{"formula": "gas-phase proton-transfer reaction Ta(CH3)3Cl2 + HBr → Ta(CH3)3BrCl + HCl", "xc": "transition-state theory with Eckart tunneling on ωB97M-V//ωB97X-D3(BJ)", "remark": "this method missed its lab check on rates", "log10 of the fraction of collisions leading to reaction at 100 °C (high-pressure limit)": -12.1, "log10 of the fraction of collisions leading to reaction at 200 °C (high-pressure limit)": -10.4, "log10 of the fraction of collisions leading to reaction at 300 °C (high-pressure limit)": -9.3, "log10 of the fraction of collisions leading to reaction at 400 °C (high-pressure limit)": -8.4}
{"formula": "the gas-phase ligand exchange MoOCl3 + Zn(C2H5)2 → MoO(C2H5)Cl2 + Zn(C2H5)Cl", "xc": "transition-state theory with Eckart tunneling on ωB97M-V//ωB97X-D3(BJ)", "remark": "not checked against measurements; a lower saddle may exist; overstated, as the saddle lies below the reactants", "log10 of the fraction of collisions leading to reaction at 100 °C (high-pressure limit)": -4.5, "log10 of the fraction of collisions leading to reaction at 200 °C (high-pressure limit)": -5.0, "log10 of the fraction of collisions leading to reaction at 300 °C (high-pressure limit)": -5.4, "log10 of the fraction of collisions leading to reaction at 400 °C (high-pressure limit)": -5.6}
{"formula": "gas-phase proton-transfer reaction MoOCl4 + CH3CH2OH → MoO(CH3CH2O)Cl3 + HCl", "xc": "transition-state theory with Eckart tunneling on ωB97M-V//ωB97X-D3(BJ)", "remark": "this method missed its lab check on rates", "log10 of the fraction of collisions leading to reaction at 100 °C (high-pressure limit)": -5.6, "log10 of the fraction of collisions leading to reaction at 200 °C (high-pressure limit)": -5.6, "log10 of the fraction of collisions leading to reaction at 300 °C (high-pressure limit)": -5.6, "log10 of the fraction of collisions leading to reaction at 400 °C (high-pressure limit)": -5.6}
{"formula": "gas-phase ligand exchange Mo((CH3)3CN)2Cl2 + AlH3 → MoH((CH3)3CN)2Cl + AlH2Cl", "xc": "transition-state theory with Eckart tunneling on ωB97M-V//ωB97X-D3(BJ)", "remark": "not checked against measurements; in ωB97M-V at 300 °C it's limited by collisions, so only an upper bound; overstated, as the saddle lies below the reactants; the pair may be trapped as a complex", "log10 of the fraction of collisions leading to reaction at 100 °C (high-pressure limit)": 0.0, "log10 of the fraction of collisions leading to reaction at 200 °C (high-pressure limit)": 0.0, "log10 of the fraction of collisions leading to reaction at 300 °C (high-pressure limit)": 0.0, "log10 of the fraction of collisions leading to reaction at 400 °C (high-pressure limit)": 0.0}